Within MACE-MPA-0 (machine-learned potential), a neutral vacancy on the palladium sublattice (VPd) (site 3 of 4) in GaPd7Ca2P3 [I-4m2] (26-atom simulation cell, with respect to the elemental phases) is found to have a formation enthalpy of 1.3 eV.